First-principles data

Task: estimate the DFT-PBEsol result for PtScSi (space group I4_1md, tetragonal).
Answer: ΔHf -1.05 eV atom⁻¹